Calculated properties

1. CaLa₂Fe₃O₉ (space group Pnma, no. 62): r2SCAN+U electrons per atom (filled shells, La 5d) 1.2, band centre from the valence band top (filled shells, La 5d) -3.21 eV, electrons per atom (filled shells, La 4f) 0.2, band centre from the valence band top (filled shells, La 4f) -2.27 eV, electrons per atom (filled shells, Fe 3d) 5.6, band centre from the valence band top (filled shells, Fe 3d) -5.73 eV